HSE06 + spin-orbit coupling predicts that the Ga₀.₅₆₂₅In₀.₄₃₇₅As/Al₀.₃₁₂₅Ga₀.₆₈₇₅P₀.₆₈₇₅Sb₀.₃₁₂₅ heterojunction, (001) orientation, at the in-plane lattice constant of GaAs has an electron barrier from the first layer into the second of 0.604 eV, a hole barrier from the first layer into the second of 0.116 eV, a calculated first layer's gap of 0.784 eV and a calculated second layer's gap of 1.50 eV.

HSE06 + spin-orbit coupling predicts that In0.6875Al0.3125As/GaAs0.0625Sb0.9375 on InP(001) has an electron barrier from the first layer into the second of 0.581 eV, a hole barrier from the first layer into the second of -0.896 eV, a calculated first layer's gap of 1.00 eV and a calculated second layer's gap of 0.688 eV.

HSE06 + spin-orbit coupling gives In0.75Ga0.25As0.5625P0.4375/InAs0.3125P0.6875 on InP(001) an electron barrier from the first layer into the second of 0.0620 eV, a hole barrier from the first layer into the second of 0.0645 eV, a calculated first layer's gap of 0.894 eV and a calculated second layer's gap of 1.02 eV.

HSE06 + spin-orbit coupling gives Ge/GaAs0.0625P0.4375Sb0.5 on Ge(110) (remark: this method failed a lab check: barrier for electrons) an electron barrier from the first layer into the second of 0.145 eV.

HSE06 + spin-orbit coupling predicts that Zn0.625Cd0.375Se/Zn0.0625Mg0.9375S0.5625Se0.4375 on Zn0.75Cd0.25Se(001) has an electron barrier from the first layer into the second of 0.819 eV, a hole barrier from the first layer into the second of 1.12 eV, a calculated first layer's gap of 1.84 eV and a calculated second layer's gap of 3.78 eV.

HSE06 + spin-orbit coupling gives the Ga₀.₀₆₂₅In₀.₉₃₇₅As/In₀.₃₇₅Al₀.₆₂₅As₀.₅₆₂₅P₀.₄₃₇₅ heterojunction, (001) orientation, at the in-plane lattice constant of In₀.₆₂₅Al₀.₃₇₅As an electron barrier from the first layer into the second of 0.910 eV, a hole barrier from the first layer into the second of 0.423 eV, a calculated first layer's gap of 0.341 eV and a calculated second layer's gap of 1.67 eV.

HSE06 + spin-orbit coupling gives the Ga₀.₇₅Al₀.₂₅As/GaAs heterojunction, (001) orientation, at the in-plane lattice constant of GaAs an electron barrier from the first layer into the second of -0.174 eV, a hole barrier from the first layer into the second of -0.145 eV, a calculated first layer's gap of 1.62 eV and a calculated second layer's gap of 1.30 eV. As measured, the interface of GaAs with Al0.25Ga0.75As has a conduction band offset of 0.2 eV (in size, approximate composition) and a valence band offset of 0.1 eV (in size, approximate composition).

HSE06 + spin-orbit coupling gives the InP₀.₇₅As₀.₂₅/Ge heterojunction, (110) orientation, at the in-plane lattice constant of In₀.₃₁₅Ga₀.₆₈₅As (remark: this method failed a lab check: barrier for electrons) an electron barrier from the first layer into the second of -0.165 eV.

HSE06 + spin-orbit coupling gives the Al₀.₄₃₇₅Ga₀.₅₆₂₅As₀.₃₇₅P₀.₆₂₅/MgS heterojunction, (110) orientation, at the in-plane lattice constant of GaAs (remark: this method failed a lab check: barrier for electrons) an electron barrier from the first layer into the second of 0.239 eV.

HSE06 + spin-orbit coupling gives In0.75Al0.1875Ga0.0625As/In0.5Al0.5As0.75Sb0.25 on In0.875Al0.125As(001) an electron barrier from the first layer into the second of 0.466 eV, a hole barrier from the first layer into the second of -0.0933 eV, a calculated first layer's gap of 0.651 eV and a calculated second layer's gap of 1.02 eV.

HSE06 + spin-orbit coupling predicts that the In₀.₃₁₂₅Ga₀.₆₈₇₅As₀.₇₅P₀.₂₅/In₀.₅Al₀.₅As₀.₀₆₂₅P₀.₉₃₇₅ heterojunction, (001) orientation, at the in-plane lattice constant of GaAs has an electron barrier from the first layer into the second of 0.318 eV, a hole barrier from the first layer into the second of 0.696 eV, a calculated first layer's gap of 1.16 eV and a calculated second layer's gap of 2.18 eV.

HSE06 + spin-orbit coupling gives the Ga₀.₁₂₅In₀.₈₇₅As/In₀.₂₅Al₀.₇₅As₀.₈₇₅Sb₀.₁₂₅ heterojunction, (001) orientation, at the in-plane lattice constant of In₀.₃₇₅Al₀.₆₂₅As an electron barrier from the first layer into the second of 1.00 eV, a hole barrier from the first layer into the second of 0.360 eV, a calculated first layer's gap of 0.376 eV and a calculated second layer's gap of 1.74 eV.